Calculated properties

SnAg₄Pd [C2/m, monoclinic], (100) surface, 8.6 Å thick by HSE06 (remark: doubtful: it includes the strain energy of another functional's geometry) => γ_surf 0.82 J m⁻²
Sc₂N [R3̄m, rhombohedral], (112̄0) surface, 8.0 Å thick by r²SCAN => γ_surf 1.78 J m⁻²
CsPbI₃ (cesium lead iodide) [Cmcm, orthorhombic], (100) surface, 9.4 Å thick by HSE06 => γ_surf 0.12 J m⁻²
InRu₄Sc₅ [P4/mmm, tetragonal], (110) surface, 9.1 Å thick by GGA-PBEsol => γ_surf 1.89 J m⁻²
LaIrIn2 [Cmcm], (001) surface, 16.3 Å film by HSE06 (remark: doubtful: it includes the strain energy of another functional's geometry) => γ_surf 1.15 J m⁻²
Zn₂HgSe₂Te [P3m1, trigonal], (112̄0) surface, 4.2 Å thick by HISS (remark: doubtful: it includes the strain energy of another functional's geometry) => γ_surf 0.20 J m⁻²
BaAuGa2 [Cmcm], (001) surface, 7.2 Å film by PET-MAD-S 1.6 (machine-learned potential) => γ_surf 0.69 J m⁻²
Ir₄LaGe₆ [I4̄2m, tetragonal], (001) surface, 8.9 Å thick by LDA (remark: doubtful: it includes the strain energy of another functional's geometry) => γ_surf 1.39 J m⁻²
NiY₂Ge [P2₁/m, monoclinic], (010) surface, 8.2 Å thick by LDA (remark: doubtful: it includes the strain energy of another functional's geometry) => γ_surf 1.49 J m⁻²
CuIr₂Sr₂Si₃ [Amm2, orthorhombic], (010) surface, 10.5 Å thick by HSE06 (remark: doubtful: it includes the strain energy of another functional's geometry) => γ_surf 1.30 J m⁻²
Cr (chromium) [Im3̄m, cubic], (311) surface, 8.9 Å thick by r2SCAN+rVV10 => γ_surf 4.24 J m⁻² [experiment: Cr (bcc, Im-3m): mean surface energy 2.2 J/m²]
CoAuIn3 [P3m1], (11-20) surface, 9.0 Å film by GGA-PBEsol => γ_surf 0.93 J m⁻²
CrCuSrAs₂ [I4̄m2, tetragonal], (100) surface, 6.0 Å thick by GGA-PBEsol => γ_surf 1.12 J m⁻²
Zn₂HgCd₂S₅ [Cm, monoclinic], (010) surface, 4.0 Å thick by r²SCAN => γ_surf 0.35 J m⁻²
Pd₄Pt₅Rh [P4/mmm, tetragonal], (101) surface, 10.9 Å thick by r2SCAN+SOC (remark: doubtful: it includes the strain energy of another functional's geometry) => γ_surf 2.00 J m⁻²
C40 vanadium disilicide, (112̄0) surface, 9.8 Å thick by r²SCAN => γ_surf 2.32 J m⁻²
In₃AuBa [I4mm, tetragonal], (100) surface, 7.1 Å thick by MACE-MPA-0 (machine-learned potential) => γ_surf 0.52 J m⁻²
CsSbF₄ (cesium tetrafluoroantimonate(III)) [C2, monoclinic], (100) surface, 15.1 Å thick by GGA-PBEsol => γ_surf 0.10 J m⁻²
SrPtCuAl5 [Imm2], (010) surface, 18.2 Å film by HSE06 (remark: doubtful: it includes the strain energy of another functional's geometry) => γ_surf 1.29 J m⁻²
AlY₈ [I4/mmm, tetragonal], (101) surface, 8.7 Å thick by LDA (remark: doubtful: it includes the strain energy of another functional's geometry) => γ_surf 1.22 J m⁻²
In₅Cu₂Sr [C2/m, monoclinic], (001) surface, 4.0 Å thick by r²SCAN => γ_surf 0.78 J m⁻²
MoW₄Ta [P2₁/m, monoclinic], (001) surface, 15.5 Å thick by EAM (force field) => γ_surf 2.60 J m⁻²
Th2N2Se [P-3m1], (11-20) surface, 8.0 Å film by r²SCAN => γ_surf 1.19 J m⁻²
Cu3In [P63/mmc], (0001) surface, 4.3 Å film by HSE06 (remark: doubtful: it includes the strain energy of another functional's geometry) => γ_surf 0.91 J m⁻²